DFT results

Compound  Symmetry  Case  Method  Result
BaOCl  C2/m  -  rev-vdW-DF2  lowest optical-branch frequency at the BZ center (negative for an imaginary mode) 70.70 1/cm
Ba2Sr2AsSbCl2  P2/m  -  DFT (PBEsol)  lowest optical-branch frequency at the BZ center (negative for an imaginary mode) -39.36 1/cm
Ti2SiSn  I-4m2  on the lattice of Ti2AlSn  HSE06 hybrid DFT  lowest optical-branch frequency at the BZ center (negative for an imaginary mode) 69.42 1/cm
CsK2Br3  P-3m1  -  rev-vdW-DF2  lowest optical-branch frequency at the BZ center (negative for an imaginary mode) 48.59 1/cm
TaNi$_{2}$Ga  P4/mmm  -  PET-OMat-S (machine-learned potential)  lowest optical-branch frequency at the BZ center (negative for an imaginary mode) 117.5 1/cm
ordered Mg$_{0.5}$Cd$_{0.5}$Te  P-4m2  under 0.5 GPa  r2SCAN meta-GGA  lowest optical-branch frequency at the BZ center (negative for an imaginary mode) 43.79 1/cm; mean κ$_{lat}$ (T = 300 K) 5.973 W/(m·K); phonon thermal conductivity κ$_{ph}$ in the plane normal to c at room temperature 6.174 W/(m·K); lattice contribution to the c-axis thermal conductivity at room temperature 5.571 W/(m·K); mean phonon thermal conductivity κ$_{ph}$ at room temperature, excluding phonon-isotope scattering 6.115 W/(m·K)
VInAsF6  P3  on the lattice of VInSbF6  r2SCAN meta-GGA  lowest optical-branch frequency at the BZ center (negative for an imaginary mode) 78.27 1/cm
Na2YBiTe4  P2/m  -2% biaxial strain in the (100) plane  r2SCAN meta-GGA  lowest optical-branch frequency at the BZ center (negative for an imaginary mode) 39.64 1/cm; ⟨ε$_{∞}$⟩ 8.796; direction-averaged n(0) 2.966